Computed values

cubic lithium manganese oxide (LiMn₂O₄) (Fd3̄m, No. 227) was studied in PBE, where its highest magnetic moment on any atom equals 2.12 Bohr magnetons, its magnetization equals 0.86 T, its abs((N_↑ − N_↓)/(N_↑ + N_↓)) at E_F equals 100 % and its energy gain of the FM state over the most stable alternative spin configuration equals 39 meV per magnetic atom.
Within r2SCANh, tetragonal Tl₂CoPdF₆ (P4/mmm, No. 123) is found to have a calculated E_g of 2.62 eV.
Within PBE, monoclinic WMo₂Rh₆Zn (P2₁/m, No. 11) is found to have a ΔE_f of -0.22 eV atom⁻¹.
monoclinic Zr₃Se₄S₂ (C2/m, No. 12) was studied in r2SCAN, where its net spin moment equals 0.00 μB/atom.
Within r2SCAN, rhombohedral Li₂Ni₃MnO₈ (R3̄m, No. 166) is found to have a volume per atom of 9.3 Å³/atom.
GdGaAl (Pnma) was studied in r2SCAN, where its bulk modulus equals 79 GPa.
Within HSEsol, orthorhombic NaGaTeSe (I2₁2₁2₁, No. 24) is found to have a net spin moment of 0.00 μB/atom.
Within PBE, cubic TaIrSi (F4̄3m, No. 216) is found to have a ΔE_f of -0.72 eV atom⁻¹.